GdIr2Si2 [I4/mmm], +2% biaxial strain in the (001) plane / r²SCAN / net moment 0.00 μB per atom